Simulation summary

Cu (Fm-3m, #225), substitutional In-Pd pair (both on Cu sites), 108-site supercell, 2.63 Å apart, on lattice sites 2.53 Å apart, sharing 4 host neighbours; RPBE on rescaled r2SCAN geometries (remark: the same calculation in r2SCAN missed its lab check on indium's pairs in Cu and Ag); binding energy (positive for attraction): 0.101 eV
isolated Ru atom on defective free-standing ML 1H-MoS2 (one V_S, upper S sublayer); HSE06+rVV10 on r2SCAN+rVV10 geometries (remark: the same calculation in r2SCAN+rVV10 missed its lab check); binding energy at the most stable site, relative to the free atom (positive = bound): 4.69 eV; energy at the penetration transition state, referenced to the free atom: -0.40 eV; ΔE_min (ref. adatom on pristine sheet): -2.20 eV; saddle-point energy for permeation through the sheet, relative to an adatom on the pristine sheet: 2.09 eV